Computed values

Pt2TeSe2 in R-3m, rhombohedral / vdW-DF3-opt2 / net magnetic moment 0.00 μB/atom
Fe2Ni in Immm / r2SCAN / net magnetic moment 2.17 μB/atom